Calculated properties

We ran optB86b-vdW on r2SCAN geometries on Si migration by the vacancy mechanism in ZrC (Fm-3m) (on C's site, paired with a vacancy of C) (remark: the same calculation in r2SCAN missed its lab check) and found that its activation energy for diffusion with a frozen-in vacancy concentration is 2.54 eV.